1. monoclinic Ti2FeO5 (#9): r2SCAN+U ΔH_f -2.8 eV per atom
2. orthorhombic MgPH2Br (#59): DFT (r2SCAN) total magnetic moment per atom 0.0 μB per atom
3. orthorhombic CuLuBaTeS2 (#63): hybrid DFT (HSE06) total magnetic moment per atom 0.0 μB per atom
4. hexagonal CuCaSb (#194): DFT (r2SCAN) incompressibility 58 GPa